Computed values

[r2SCAN meta-GGA] InAgSe2 in R-3m, Au(Ag), substituted fraction x = 1/7: density of states within about 0.4 eV of the Fermi level = 0.313 states/eV per atom
[DFT-LDA] Y5NiAu4 in P4/mmm, (110) surface, 5.0 Å film (remark: doubtful: it includes the strain energy of another functional's geometry): surface energy = 1.37 J/m2
[DFT (PBEsol)] CsCl-type CsH in Pm-3m, (110) surface, 10.5 Å film: surface energy = 0.19 J/m2
[PET-OMat-S (machine-learned potential)] NiRhTi2Sb2 in R3m: shear modulus (Hill average) = 54.17 GPa, Young's modulus (Hill average) = 142.2 GPa, elastic constant C11 = 199.6 GPa, elastic constant C12 = 92.16 GPa, elastic constant C13 = 86.71 GPa, elastic constant C33 = 208.6 GPa
[PET-MAD-S 1.6 (machine-learned potential)] Rb2NaHgF6 in I4/m: energy of formation = -2.38 eV/atom
[SevenNet-0 (machine-learned potential)] B2 MoW in Pm-3m: elastic Debye temperature = 143.7 K
[DFT (PBEsol)] Y2NbIr3 in P63/mmc, Ta substituting for Y, 1 in 12: density of states within about 0.4 eV of the Fermi level = 0.707 states/eV per atom
[DFT (PBEsol)] HfRuGa5 in P4/mmm, neutral Ru-on-Ga antisite (11-fold site), 28-atom cell, from the pure elements: defect formation energy = 0.70 eV
[HSE06 hybrid DFT] beta-InSe in P63/mmc, V substituting for Se, 1 in 16 (remark: doubtful: it includes the strain energy of another functional's geometry): substitution energy = 3.47 eV
[HSE06 hybrid DFT] K2PbSnAs2 in P3m1, (11-20) surface, 10.5 Å film: electron affinity = 2.82 eV
[r2SCAN+SOC] Zn3Au4Ti in P4/mmm, Au(Ti)^{0}, 32-atom supercell: density of states within about 0.4 eV of the Fermi level = 0.423 states/eV per atom
[HSE06 hybrid DFT] PdCoLaP2, film, in (110) orientation,, film thickness ca. 8 Å, Miller indices {100} in the underlying tetragonal lattice, Fe substitution at the outermost Co positions: net moment = 0.21 μB/atom
[HSE06 hybrid DFT] (110) AuZr3C surface in Cmcm, 9.7-Å-thick slab (remark: doubtful: it includes the strain energy of another functional's geometry): surface energy = 2.12 J/m2
[DFT (PBEsol)] NiCoMo in P3m1: lattice constant a = 2.602 Å, lattice constant c = 6.211 Å, density = 9.737 g/cm³, mean distance to the nearest neighbour = 2.509 Å, shortest distance between two atoms = 2.481 Å
[r2SCAN meta-GGA] Ni8Pt2Fe in C2/m: computed band gap = 0.00 eV
[DFT (PBEsol)] CdCu2GeS2Te2 in P1: onset of strong absorption (10 per μm) = 1.162 eV, reflectance at 589 nm = 31.21 %, refractive index at 589 nm = 3.197, extinction coefficient at 589 nm = 0.987, refractive index at 193 nm = 1.755, extinction coefficient at 193 nm = 2.130
[HSE06 hybrid DFT] delafossite CoPdO2 in R-3m, Au(Co), substituted fraction x = 1/7 (remark: doubtful: it includes the strain energy of another functional's geometry): substitution energy = 7.59 eV
[LAK] MoGe2 in P6222, (0001) surface, 13.5 Å film: computed band gap = 0.00 eV; vs experimental value: bulk MoGe2 (phase not stated): band gap 0 eV (metallic, no gap)
[HISS+SOC] (100) La3NOS2 surface in C2/m, 7.8-Å-thick slab: ionization energy = 4.61 eV
[HSE06 hybrid DFT] Cs2OsCl5Br in I4mm, (100) surface, 3.6 Å film: ionization energy = 6.07 eV
[r2SCAN meta-GGA] Pd4NiCuSn2 in Pmmm, Ag substituting for Ni, 1 in 4: lattice constant a = 3.933 Å, lattice constant b = 4.022 Å, lattice constant c = 7.774 Å, mean distance from the doped site to its 12 nearest neighbours = 2.807 Å, change in volume per atom = 1.730 %
[HSE06 hybrid DFT] Y2NO in R-3m, (11-20) surface, 10.2 Å film: density of states within about 0.2 eV of the Fermi level = 0.232 states/eV per atom
[DFT-LDA] Hg3SSe2 in Cc (remark: doubtful: it includes the strain energy of another functional's geometry): energy of formation = -0.21 eV/atom
[DFT (PBEsol)] (010) ordered In0.2Ga0.8As surface in Cm, 6.1-Å-thick slab: electron affinity = 4.79 eV